Simulation summary

## PdAgZn2 [P4/mmm], (110) facet, 6.0 Å film
vdW-DF2 results
remark: doubtful
density of states within about 0.2 eV of the Fermi level: 0.384 states/eV per atom

## Al11InP2Sb10 [Amm2]
PBEsol results
hole mass (harmonic mean over directions): 0.281 m_e
energy of mixing from In6PSb5 and Al6PSb5 in the Pmm2 structure: 0.945 meV/atom

## monoclinic CaGe2O5, Ni(Ge) (6-fold site), 1 in 8
r2SCAN results
substitution energy: 3.61 eV

## A15 molybdenum, (001) facet, 5.6 Å film
PET-MAD-S 1.6 (machine-learned potential) results
surface energy: 3.01 J/m²
experimental value: Mo (phase not stated): mean surface energy 2.63 J/m² (at melting point, in vacuum, zero creep)

## La2Pd2Pb [P4/mbm]
HSE06 results
density of states within about 0.4 eV of the Fermi level: 0.471 states/eV per atom

## CdI2-type silicon disulfide [P-3m1], Se(Si), 1 in 9
HSE06+D3(BJ) results
substitution energy: 3.30 eV

## CaY3Pt8 [P3m1], Ni(Pt) (site 2 of 4), 1 in 24
r2SCAN results
density of states within about 0.4 eV of the Fermi level: 0.602 states/eV per atom

## ordered InSe0.75S0.25 [P1]
vdW-DF3-opt2 results
remark: doubtful: it includes the strain energy of another functional's geometry
formation energy: -0.51 eV per atom

## delta-AuSn, Pb(Au), 1 in 16
PBEsol results
density of states within about 0.4 eV of the Fermi level: 0.368 states/eV per atom

## Y6RhZn [C2/m], Al substituting for Zn, 1 in 4
r²SCAN+SOC results
density of states within about 0.4 eV of the Fermi level: 1.155 states/eV per atom

## ordered Ga0.625Al0.375Te0.375Se0.625 [P3m1], Si(Ga) (site 4 of 5), 1 in 15
r²SCAN+D3(BJ) results
lattice constant a: 3.881 Å
lattice constant c: 32.93 Å
mean distance from the doped site to its 4 nearest neighbours: 2.377 Å
change in volume per atom: -0.278 %

## ordered In1.5Ga1.5Se4 [R-3m], neutral Ga(Se) (next to 2 Ga and 2 In), 28-atom cell, from the pure elements
HSE06 results
remark: doubtful: it includes the strain energy of another functional's geometry
formation energy: 0.87 eV

## ordered In0.75Ga0.25P0.25As0.75 [P3m1], (11-20) facet, 10.5 Å film
HSE06 results
surface energy: 0.48 J/m²

## Rb2KAg3Sb2 [R-3m], neutral K-on-Ag antisite, 32-atom cell
r²SCANh results
calculated widest gap near the Fermi level: 0.997 eV
calculated gap between filled and empty levels: 0.997 eV

## Pd5Au2Cu [I4/mmm]
LDA results
density of states within about 0.4 eV of the Fermi level: 1.124 states/eV per atom

## Rh5Sn [Cmmm], (010) facet, 5.8 Å film
N12 results
density of states within about 0.2 eV of the Fermi level: 1.546 states/eV per atom

## La4RhPd [P4/mcc]
WC results
density of states within about 0.4 eV of the Fermi level: 1.194 states/eV per atom

## Y5Zn [P4/mmm], (101) facet, 10.2 Å film
optPBE-vdW results
remark: doubtful: it includes the strain energy of another functional's geometry
surface energy: 1.19 J/m²

## Ti4Mo5 [Fmmm]
PBEsol results
volume: 15.5 Å³ per atom

## Ca2ZrPbO6 [R3], S(O) (site 1 of 2), 1 in 24
SevenNet-0+D3(BJ) (machine-learned potential) results
substitution energy: 3.11 eV

## β-calcium nitride, Ag(Ca), 1 in 18
PBEsol results
substitution energy: 3.02 eV

## Fe5Pt5Pd2 [C2/m], (100) facet, 6.0 Å film
r2SCAN results
work function: 4.70 eV

## RuIr3Co3 [P63/m], Fe(Ru), 1 in 4
r2SCAN results
remark: doubtful
net spin moment of the cell: 31 μB

## infinite-layer barium cuprate, neutral v(Cu), 32-atom cell
r²SCAN+D4 results
density of states within about 0.4 eV of the Fermi level: 0.389 states/eV per atom

## Zr5Fe4Co [P4/mmm]
EAM (force field) results
shear modulus (Hill average): 52.78 GPa
Young's modulus (Hill average): 140.7 GPa
elastic constant C11: 174.3 GPa
elastic constant C12: 123.4 GPa
elastic constant C13: 123.8 GPa
elastic constant C33: 174.1 GPa

## Ta2NbW2Mo4 [C2/m], (100) facet, 12.8 Å film
r2SCAN results
surface energy: 3.45 J/m²

## Fe15Ni [Pm-3m]
PBEsol results
density of states within about 0.4 eV of the Fermi level: 1.000 states/eV per atom
spin polarisation near the Fermi level: 13.83 %
largest spin moment on one atom: 2.319 μB

## ordered NaNbSe1.5S0.5 [P3m1], neutral H(i), 32-atom cell, from the pure elements
r²SCAN+rVV10 results
formation energy: 0.72 eV

## Sr2NiCuP2 [P-6m2], neutral v(P) (next to 3 Cu), 24-atom cell
r2SCAN results
remark: doubtful
density of states within about 0.4 eV of the Fermi level: 0.365 states/eV per atom

## RuCo2Al3 [P4/mmm], (110) facet, 6.1 Å film
PBEsol results
surface energy: 2.47 J/m²

## KTlCl4 [I41/a], (001) facet, 15.1 Å film
HSE06 results
surface energy: 0.06 J/m²

## Ca2Pd2Cu [Fdd2], (100) facet, 4.8 Å film
r2SCAN results
density of states within about 0.2 eV of the Fermi level: 0.325 states/eV per atom